First-principles data

MnNi₅ [C2/m, monoclinic]
functional: DFT (r2SCAN)
mass density: 8.76 g/cm3
energy above the lowest-energy combination of other phases: 45 meV atom⁻¹
cohesion energy: 4.51 eV per atom
Fermi-level density of states: 0.79 per eV per atom

Pu₃Co [Cmcm, orthorhombic], spin-paired calculation
functional: DFT (r2SCAN)
average volume per atom: 17 A^3/atom

ScVMo [Imma]
functional: DFT (r2SCAN)
maximum local moment m_max: 1.55 Bohr magnetons
volume magnetization μ0M: 0.00 T
magnitude of the spin polarisation of the Fermi-level density of states: 0.00 %
E(lowest non-FM order) − E(FM): -19 meV per magnetic atom

Pt₂CuSn [P4/mmm, tetragonal]
functional: DFT (r2SCAN)
shear modulus: 62 GPa
elastic modulus (E): 168 GPa

BaSnS₃ [Pnma, orthorhombic]
functional: a photovoltaic cell's simulation (drift-diffusion, with HSE06's gap and AMSET on r²SCAN's bands)
power conversion efficiency (PCE) under sunlight: 8.55 %
fill factor (FF) under sunlight: 78 %
short-circuit photocurrent normalised to incident solar power: 116 mA/W
open-circuit voltage under solar illumination: 0.94 V

CrB-type VB [Cmcm, orthorhombic], (111) facet
functional: DFT (r2SCAN)
work function φ: 4.7 eV

Ti₆In₂O [C2/m, monoclinic]
functional: r²SCAN+DMFT at 600 K with a fixed double counting, paramagnetic
theoretical paramagnetic-phase band gap from dynamical mean-field theory: 0.0 eV
mass enhancement m*/m from DFT+DMFT: 1.31
coefficient of the T-linear electronic heat capacity per formula unit in DMFT: 25.3 mJ/(mol K²)
instantaneous local moment (DFT+DMFT): 1.626 Bohr magnetons
local magnetic moment at long times in dynamical mean-field theory: 0.24 Bohr magnetons

BaNiO2 [Cmcm]
functional: r²SCAN+U
shear modulus: 31 GPa
elastic modulus (E): 83 GPa

alpha2-Ti₃Al
functional: DFT (r2SCAN)
heat of formation: -0.3 eV per atom
experimental value: formation enthalpy = -101.2 kJ/mol (from fcc Al and alpha-Ti)

CdInSbTe [R3m, rhombohedral]
functional: HSE06, with r²SCAN's spin-orbit correction
theoretical absorber band gap in the cell: 0.59 eV

hexagonal CsMgCl₃
functional: AFQMC on the volume (with the RPA's size correction)
AFQMC bulk modulus: 18.9 GPa
equilibrium volume V0 from auxiliary-field QMC: 27.28 A^3/atom
relative AFQMC correction to the equilibrium volume: -4.4 %

MgHgSe2 [Pmn21]
functional: HSE06, with r²SCAN's spin-orbit correction
theoretical absorber band gap in the cell: 1.31 eV

K₃As [P6₃/mmc, hexagonal]
functional: r²SCAN+rVV10
magnetization M: 0.0 μB per atom

SrMg₂As₂ [P3̄m1, trigonal]
functional: diffusion Monte Carlo on cohesion (with LDA's fixed nodes)
E_coh (DMC): 3.26 eV per atom

Rb₂LiRuH₆ [P3̄m1, trigonal], (112̄1) facet
functional: DFT (r2SCAN)
remark: may be polar
surface energy γ: 0.3 J m⁻²

YGa₂ [P6/mmm, hexagonal], (101̄1) facet
functional: r²SCAN+rVV10
work function φ: 4.2 eV

SbAs [R3m], (0001) surface
functional: r²SCAN+rVV10
surface energy γ: 0.3 J m⁻²

ZrRhBi [F-43m]
functional: DFT (r2SCAN)
shear modulus: 57 GPa
elastic modulus (E): 150 GPa

Fe13Zn3 [Amm2]
functional: DFT (r2SCAN)
magnetization M: 2.1 μB per atom

ZrNiSi₂ [Cmcm, orthorhombic]
functional: r²SCAN, harmonic
lowest Γ-point optical phonon frequency (r2SCAN, negative if imaginary): 121 cm-1
maximum Γ-point phonon frequency ω_max (r²SCAN, no non-analytic term correction): 497 cm-1
ω_min at cell-doubling q-points (r2SCAN, negative if imaginary): 59 cm-1
r2SCAN most negative phonon frequency (0 if no imaginary modes): 0 cm-1
phonon cutoff frequency from r2SCAN: 514 cm-1
average phonon frequency (r2SCAN): 261 cm-1

Ti₆GeN [R3̄m, rhombohedral]
functional: DFT (r2SCAN)
magnetization M: 0.0 μB per atom

α-quartz SiO₂ [P3₂21, trigonal]
functional: DFT (r2SCAN)
incompressibility: 38 GPa
experimental value: bulk modulus = 38 GPa (quartz, 300 K)

ZrNiPb half-Heusler
functional: DFT (r2SCAN)
relative energy of the ZrBeSi-type structure: 270 meV atom⁻¹

Zr₃Cr₂Ga₆ [Pmmn, orthorhombic]
functional: DFT (r2SCAN)
theoretical band gap Eg: 0.0 eV